DFT results

formula, system, functional, remark, result
wet-chemical Ge-Si bond oxidation in SiGe (Ge(SiH3)2(OH)-SiH3 cluster) by aqueous H2O2 containing HF, "3 extra waters included explicitly, relative to the preassociated etchant at 1 M, multistep oxidation path", LC-ωPBE-D3(BJ)/SMD//B3LYP-D4, this method missed its lab check; the change with temperature is unreliable; ωB97M-V's barriers for Ge and SiGe are far above those from measured etch rates, common logarithm of the transition-state theory (TST) rate per bond per second with 1 molar pre-associated etchant at 80 °C -5.9
H3PO4 attack on a Ge(OH)-OGeOH cluster representing GeO with Ge–O bond rupture in aqueous medium, "1 M etchant, 3 more waters treated explicitly, associative channel", r2SCAN-D4/SMD//B3LYP-D4, "this method missed its lab check; the change with temperature is unreliable; counts from a minimum that may not be reached; rough, as its top isn't a saddle", log10(k_Eyring/s⁻¹) per bond at 80 °C with 1 mol/L etchant 7.9; log10(k_Eyring/s⁻¹) per bond at 160 °C with 1 mol/L etchant 8.6
Ge–O scission in Ge(OH)3-OH(aq) by HF + H3O⁺, "3 additional explicit water molecules, 1 M preassociated etchant, associative pathway", PBE0-D3(BJ)/SMD//B3LYP-D4, this method missed its lab check, common logarithm of the transition-state theory (TST) rate per bond per second with 1 molar pre-associated etchant at 25 °C 6.5
aqueous-phase silicon–nitrogen bond hydrolysis assisted by H3PO4 in silicon nitride modeled as the Si(NH2)3-NHSiH3 cluster, "1 M etchant, 3 more waters treated explicitly, associative channel", ωB97M-V/C-PCM//B3LYP-D4, "this method missed its lab check; the change with temperature is unreliable; probably overstates the barrier, as another protonated group would leave first; a lower path may exist; ωB97M-V's Si-N barriers are far below those from measured etch rates", log10(k_Eyring/s⁻¹) per bond at 80 °C with 1 mol/L etchant 7.1; log10(k_Eyring/s⁻¹) per bond at 160 °C with 1 mol/L etchant 7.5